| Compound | Symmetry | Case | Method | Density of states within about 0.2 eV of the Fermi level [states/eV per atom] | Spin polarisation near the Fermi level [%] | Largest spin moment on one atom [μB] | Energy relative to the unstrained cell [meV/atom] | Mean in-plane stress, positive in tension [GPa] |
|---|---|---|---|---|---|---|---|---|
| U2BiN2 | No. 139 | +1.6% biaxial strain in the (001) plane | DFT-r2SCAN | 1.039 | 85.54 | 1.402 | 6.687 | 3.420 |